Substitutional rhenium on the silicon site (Re(Si)) in orthorhombic TiSi in Pnma was studied in PBEsol on r2SCAN geometries (remark: not checked against measurements), where its solution energy (against bulk Re and bulk Si) equals 2.65 eV.

Within PBEsol on r2SCAN geometries, substitutional silver on the carbon site (Ag(C)) in cubic HfC in Fm-3m (rich limits set by the pure elements or spontaneous vacancies, ignoring other compounds) (remark: not checked against measurements) is found to have a solution energy (Hf-rich, Ag from bulk Ag) of 3.82 eV and a solution energy (C-rich, Ag from bulk Ag) of 5.04 eV.

Within r²SCAN, interstitial sulfur (S(i)) in tetragonal Ru2Al3 in I4/mmm (most stable site, S next to 2 Al and 4 Ru, S taken from S2 gas) (remark: not checked against measurements) is found to have a solution energy (without zero-point energy) of 1.66 eV and a solution energy (with zero-point energy) of 1.71 eV.

F bound to the W vacancy in tetragonal WSi2 in I4/mmm (F next to 1 Si, including the vacancy's formation, F taken from F2 gas, removed W referred to the pure element) was studied in PBEsol on rescaled r2SCAN geometries (remark: not checked against measurements; vacancy energies converge slowly with the cell's size in this crystal), where its solution energy (without zero-point energy) equals 1.59 eV and its solution energy (with zero-point energy from r2SCAN) equals 1.62 eV.

an extra Co atom in amorphous TeO2 (charge +3, Fermi level at mid-gap, mean over cells' lowest sites) was studied in DD-PBE0 on r2SCAN geometries (remark: not checked against measurements; a learned potential made the glass), where its solution energy (against a free Co atom) equals -3.50 eV.

I bound to the N vacancy in tetragonal Ti2N in P42/mnm (I next to 8 Ti and 3 N, host Ti displaced off the lattice sites, including the vacancy's formation, I taken from I2 gas, removed N referred to the pure element) was studied in PBEsol on rescaled r2SCAN geometries (remark: not checked against measurements), where its solution energy (without zero-point energy) equals 9.65 eV and its solution energy (with zero-point energy from r2SCAN) equals 9.68 eV.

Si on C's site in MoC in P-6m2 was studied in PBEsol on r2SCAN geometries (remark: not checked against measurements), where its solution energy (against bulk Si and diamond) equals 2.73 eV.

Within optB86b-vdW on r2SCAN geometries, Nb on Ta's site in Ta2C in P-3m1 (rich limits set by the pure elements or spontaneous vacancies, ignoring other compounds) (remark: not checked against measurements) is found to have a solution energy (Ta-rich, Nb from bulk Nb) of 0.16 eV and a solution energy (C-rich, Nb from bulk Nb) of -0.83 eV.

Within r²SCAN, substitutional titanium on the aluminum site (Ti(Al)) in cubic ScAl in Pm-3m (rich limits set by the pure elements or spontaneous vacancies, ignoring other compounds) (remark: not checked against measurements) is found to have a solution energy (Sc-rich, Ti from bulk Ti) of -0.73 eV and a solution energy (Al-rich, Ti from bulk Ti) of 0.25 eV.

Substitutional rhodium on the molybdenum site (Rh(Mo)) in cubic Mo3Si in Pm-3n was studied in optB86b-vdW on r2SCAN geometries (remark: not checked against measurements), where its solution energy (against bulk Rh and bulk Mo) equals 0.68 eV.

Interstitial tin (Sn(i)) in tetragonal Ta4N5 in I4/m was studied in PBEsol on r2SCAN geometries (remark: not checked against measurements), where its solution energy (against bulk Sn) equals 5.39 eV.

an extra La atom in ordinary-density amorphous SiO2 built by bond switching (charge +2, Fermi level at mid-gap, mean over cells' lowest sites) was studied in HSE06 on r2SCAN geometries (remark: not checked against measurements; the glass is a bond-switching model), where its solution energy (against a free La atom) equals -4.95 eV.

Within r2SCAN+rVV10, one triplet O2 molecule in amorphous As2Se3 (at one cell's lowest site, centred 2.86 Å from the nearest atom of the undisturbed glass, closest contact O to Se 3.15 Å) (remark: not checked against measurements; a learned potential made the glass; the search can miss sites where the gas takes an electron or reacts) is found to have a solution energy (from the free gas, negative if bound) of -0.18 eV and a zero-point correction to the solution energy of 0.02 eV.

Interstitial cadmium (Cd(i)) in trigonal W2C in P-31m was studied in optB86b-vdW on r2SCAN geometries (remark: not checked against measurements), where its solution energy (against bulk Cd) equals 6.87 eV.

interstitially incorporated Ni in amorphous La2Si2O7 (charge +2, Fermi level at mid-gap, mean over cells' lowest sites) was studied in PBEsol on r2SCAN geometries (remark: not checked against measurements; a learned potential made the glass; an electronic state is unsure; the glass settled further in some cells), where its solution energy (against bulk Ni) equals 1.70 eV and its solution energy (against a free Ni atom) equals -3.76 eV.

Within optB86b-vdW on r2SCAN geometries, substitutional gallium on the iridium site (Ga(Ir)) in orthorhombic IrSi in Pnma (rich limits set by the pure elements or spontaneous vacancies, ignoring other compounds) (remark: not checked against measurements) is found to have a solution energy (Ir-rich, Ga from bulk Ga) of 1.02 eV and a solution energy (Si-rich, Ga from bulk Ga) of -0.28 eV.

Substitutional indium on the boron site (In(B)) in hexagonal TaB2 in P6/mmm was studied in optB86b-vdW on r2SCAN geometries (remark: not checked against measurements), where its solution energy (against bulk In and bulk B) equals 8.02 eV.

Within r2SCAN+rVV10 on rescaled r2SCAN geometries, interstitial He in Ni3Si in Pm-3m (most stable site, He next to 3 Ni and 1 Si, He taken from He gas) (remark: not checked against measurements) is found to have a solution energy (without zero-point energy) of 5.17 eV and a solution energy (with zero-point energy from r2SCAN) of 5.28 eV.

B bound to the Si vacancy in orthorhombic Ni2Si in Pnma (B next to 9 Ni, including the vacancy's formation, B taken from B2H6 with release of H2, removed Si referred to the pure element) was studied in PBEsol on rescaled r2SCAN geometries (remark: not checked against measurements), where its solution energy (without zero-point energy) equals 1.45 eV and its solution energy (with zero-point energy from r2SCAN) equals 1.09 eV.

Within r²SCAN, S bound to the W vacancy in cubic WN in Pm-3m (S next to 3 W and 3 N, host N displaced off the lattice sites, including the vacancy's formation, S taken from H2S with release of H2, removed W referred to the pure element) (remark: not checked against measurements) is found to have a solution energy (without zero-point energy) of 3.54 eV and a solution energy (with zero-point energy) of 3.47 eV.

Within optB86b-vdW on r2SCAN geometries, substitutional osmium on the boron site (Os(B)) in hexagonal HfB2 in P6/mmm (rich limits set by the pure elements or spontaneous vacancies, ignoring other compounds) (remark: not checked against measurements; may not be converged with the cell's size) is found to have a solution energy (Hf-rich, Os from bulk Os) of 5.34 eV and a solution energy (B-rich, Os from bulk Os) of 6.90 eV.

interstitially incorporated Al in amorphous GeSe2 (charge +3, Fermi level at mid-gap, mean over cells' lowest sites) was studied in r²SCAN (remark: not checked against measurements; a learned potential made the glass; the guest binds to a flaw of the glass in some cells), where its solution energy (against bulk Al) equals 0.50 eV and its solution energy (against a free Al atom) equals -3.09 eV.

an extra Na atom in amorphous Ru70Ta30 (relaxed from the largest voids, mean over sites) was studied in r²SCAN (remark: not checked against measurements; a learned potential made the glass), where its solution energy (against bulk Na) equals 2.68 eV.

Within PBEsol on r2SCAN geometries, interstitially incorporated Rh in amorphous CaMgSi2O6 (charge +2, Fermi level at mid-gap, mean over cells' lowest sites) (remark: not checked against measurements; a learned potential made the glass) is found to have a solution energy (against bulk Rh) of 3.41 eV and a solution energy (against a free Rh atom) of -3.26 eV.

Within r²SCAN, interstitial boron (B(i)) in cubic CoSi2 in Fm-3m (most stable site, B takes a site of Co and pushes that atom out, B next to 8 Si, host Co displaced off the lattice sites, B taken from α-rhombohedral B) (remark: not checked against measurements; the lowest interstitial has a host atom off its site, which may take a high barrier to reach; in the undisturbed crystal it would dissolve less, bind to vacancies much more strongly and perhaps move faster) is found to have a solution energy (without zero-point energy) of 0.78 eV.

an extra Co atom in phosphosilicate glass with one P to eight Si (charge +2, Fermi level at mid-gap, mean over cells' lowest sites) was studied in DD-PBE0 on r2SCAN geometries (remark: not checked against measurements; the glass is a bond-switching model), where its solution energy (against a free Co atom) equals -2.63 eV.

Within optB86b-vdW on r2SCAN geometries, substitutional indium on the palladium site (In(Pd)) in hexagonal Pd2Si in P-62m (the lowest of the inequivalent sites) (remark: not checked against measurements) is found to have a solution energy (against bulk In and bulk Pd) of 1.26 eV.

Substitutional cadmium on the nitrogen site (Cd(N)) in orthorhombic MoN in Pnma was studied in RPBE on r2SCAN geometries (remark: not checked against measurements; the perfect host can distort, which makes this less sure), where its solution energy (against bulk Cd and N2) equals 7.98 eV.

Within PBEsol on r2SCAN geometries, Zn on Ir's site in IrAl in Pm-3m (remark: not checked against measurements) is found to have a solution energy (against bulk Zn and bulk Ir) of 1.84 eV.

Substitutional nickel on the aluminum site (Ni(Al)) in hexagonal Ta2AlC in P63/mmc was studied in RPBE on r2SCAN geometries (remark: not checked against measurements), where its solution energy (against bulk Ni and bulk Al) equals 0.70 eV.

Within RPBE on rescaled r2SCAN geometries, H bound to the C vacancy in hexagonal Ti3SiC2 in P63/mmc (H next to 6 Ti, including the vacancy's formation, H taken from H2 gas, removed C referred to the pure element) (remark: not checked against measurements) is found to have a solution energy (without zero-point energy) of 1.59 eV and a solution energy (with zero-point energy from r2SCAN) of 1.61 eV.

Within PBEsol on rescaled r2SCAN geometries, S bound to the Si vacancy in hexagonal VSi2 in P6222 (S next to 5 V and 7 Si, including the vacancy's formation, S taken from H2S with release of H2, removed Si referred to the pure element) (remark: not checked against measurements) is found to have a solution energy (without zero-point energy) of 0.84 eV and a solution energy (with zero-point energy from r2SCAN) of 0.75 eV.